Simulation summary

We ran rev-vdW-DF2//r2SCAN+rVV10 on butanethiol adsorbed on bare Cu(111) slab (in-plane cell area 0.88 nm²) (remark: this method missed its lab check on desorption) and found that its E_ads of the molecule (negative = bound) is -0.90 eV.
When bis(ethylcyclopentadienyl)ruthenium adsorbed on a full inhibitor layer of hexamethyldisilazane (bound by SiMe3(NHSiMe3) → Si2C6H18N* + ½ H2; 1.9 per nm²) on bare Ru(0001) (1.57 nm² cell) is calculated with optB88-vdW//r2SCAN+rVV10 (remark: not checked against measurements), the E_ads of the molecule (negative = bound) is -0.92 eV.
We ran optB88-vdW//r2SCAN+rVV10 on bis(ethylbenzene)molybdenum adsorbed on a full inhibitor layer of aniline (bound by aniline → C6H6N* + ½ H2; 2.6 per nm²), less one molecule per cell, on bare Mo(110) (1.54 nm² cell) (remark: not checked against measurements; a structure isn't fully relaxed) and found that its E_ads of the molecule (negative = bound) is -1.26 eV.
We ran optB88-vdW//r2SCAN+rVV10 on Si2H6 adsorbed on SiOCH, modeled as methylated amorphous SiO₂ with 2.8 Si-CH₃ and 1.4 OH per nm² (in-plane cell area 1.45 nm²) (remark: not checked against measurements; one patch of a glass that a learned potential made; the slab may have a lower form) and found that its E_ads of the molecule (negative = bound) is -0.61 eV.
We ran rev-vdW-DF2//r2SCAN+rVV10 on tricarbonyl(trimethylenemethane)ruthenium adsorbed on a full inhibitor layer of trimethoxy(propyl)silane (bound by Si(nPr)(OMe)3 → SiC5H13O2* + CH3O*; 1.3 per nm²), less one molecule per cell, on bare C54 TiSi₂(001) surface (in-plane cell area 1.57 nm²) (remark: not checked against measurements; the slab has a lower form) and found that its E_ads of the molecule (negative = bound) is -3.09 eV.
When HCOOH adsorbed on TiN(100) (clean surface) (in-plane cell area 1.16 nm²) is calculated with r2SCAN+rVV10 (remark: not checked against measurements), the E_ads of the molecule (negative = bound) is -1.17 eV.
We ran rev-vdW-DF2//r2SCAN+rVV10 on bis(cyclopentadienyl)ruthenium adsorbed on a full inhibitor layer of acetylacetone (enol) (bound by Hacac + NH2* → C5H7O2* + NH3; 3.4 per nm²), less one molecule per cell, on amorphous Si₃N₄ with 4.3 NH₂ and 4.3 NH per 100 Å² of surface (in-plane cell area 1.16 nm²) (remark: not checked against measurements; one patch of a glass that a learned potential made; the slab has a lower form) and found that its E_ads of the molecule (negative = bound) is -0.65 eV.
When H2 adsorbed on amorphous HfO2 with 6.7 OH per nm², carrying the product of Ru(tmm)(CO)3 → Ru(tmm)(CO)2* + CO (in-plane cell area 1.19 nm²) is calculated with rev-vdW-DF2//r2SCAN+rVV10 (remark: not checked against measurements; one patch of a glass that a learned potential made), the E_ads of the molecule (negative = bound) is -0.12 eV.
When tricarbonyl(trimethylenemethane)ruthenium adsorbed on a full inhibitor layer of butylphosphonic acid (bound by BuPO3H2 + OH* → PC4H10O3* + H2O; 4.5 per nm²) on hydroxylated m-ZrO₂(1̄11), bridging OH coverage 4.5 nm⁻² (in-plane cell area 1.33 nm²) is calculated with rev-vdW-DF2//r2SCAN+rVV10 (remark: not checked against measurements; the reference layer relaxed to a lower form), the E_ads of the molecule (negative = bound) is -0.51 eV.
We ran rev-vdW-DF2//r2SCAN+rVV10 on bis(tert-butylimido)bis(dimethylamido)molybdenum adsorbed on a full inhibitor layer of (dimethylamino)trimethylsilane (bound by SiMe3(NMe2) + H* → SiC3H9* + C2H7N; 2.7 per nm²), less one molecule per cell, on amorphous Al₂O₃ with 7.2×10¹⁴ OH/cm² (in-plane cell area 1.11 nm²) (remark: not checked against measurements; crowded by its periodic images; one patch of a glass that a learned potential made; the slab has a lower form) and found that its E_ads of the molecule (negative = bound) is -0.99 eV.
When aniline adsorbed on silicon (100) surface, 2×1 dimer reconstruction, with one chlorine atom on each dimer atom (in-plane cell area 1.18 nm²) is calculated with rev-vdW-DF2//r2SCAN+rVV10 (remark: not checked against measurements), the E_ads of the molecule (negative = bound) is -0.35 eV.
When H2 adsorbed on a full inhibitor layer of 3-hexyne (bound by hexyne → C6H9* + ½ H2; 3.4 per nm²) on bare W(110) slab (in-plane cell area 1.48 nm²) is calculated with r2SCAN+rVV10 (remark: this method missed its lab check on layers' densities and losses), the E_ads of the molecule (negative = bound) is -0.45 eV.
When PH3 adsorbed on bare Ge(100), with buckled dimers (p(2×2)) (1.28 nm² cell) is calculated with HSE06-D3(BJ)//r2SCAN+rVV10 (remark: not checked against measurements), the E_ads of the molecule (negative = bound) is -1.13 eV.
We ran HSE06-D3(BJ)//r2SCAN+rVV10 on HfCl4 adsorbed on a full inhibitor layer of (dimethylamino)trimethylsilane (bound by SiMe3(NMe2) + H* → SiC3H9* + C2H7N; 2.8 per nm²) on Cu₂O(100) with a bridging OH density of 5.6 nm⁻², as a model of the native oxide on Cu (in-plane cell area 1.43 nm²) (remark: not checked against measurements) and found that its E_ads of the molecule (negative = bound) is -0.49 eV.
When bis(ethylcyclopentadienyl)ruthenium adsorbed on a full inhibitor layer of bis(dimethylamino)dimethylsilane (bound by SiMe2(NMe2)2 + 2 H* → SiC4H13N* + C2H7N; 2.0 per nm²) on amorphous WO₃ with 4.1 OH/nm² (model of the native oxide on W) (in-plane cell area 1.46 nm²) is calculated with optB88-vdW//r2SCAN+rVV10 (remark: not checked against measurements; one patch of a glass that a learned potential made), the E_ads of the molecule (negative = bound) is -1.04 eV.
When MoCl5 adsorbed on a full inhibitor layer of butanethiol (bound by BuSH + OH* → C4H9S* + H2O; 5.7 per nm²), less one molecule per cell, on wurtzite CoO(0001) with 5.7 bridging OH per nm² (a model of native cobalt oxide) (in-plane cell area 1.40 nm²) is calculated with rev-vdW-DF2//r2SCAN+rVV10 (remark: not checked against measurements; it binds more strongly between the inhibitors; its electronic state is in doubt; the adsorbed precursor has a lower state, perhaps behind a barrier; the adsorbed precursor is ionized, so this holds only at about one per cell; this method nearly closes the oxide's gap), the E_ads of the molecule (negative = bound) is -0.96 eV.
When HfCl4 adsorbed on a full inhibitor layer of (dimethylamino)trimethylsilane (bound by SiMe3(NMe2) + H* → SiC3H9* + C2H7N; 3.4 per nm²) on amorphous TiO₂ with 4.1×10¹⁴ OH/cm² (in-plane cell area 1.46 nm²) is calculated with optB88-vdW//r2SCAN+rVV10 (remark: not checked against measurements; it binds more strongly between the inhibitors; one patch of a glass that a learned potential made), the E_ads of the molecule (negative = bound) is -0.60 eV.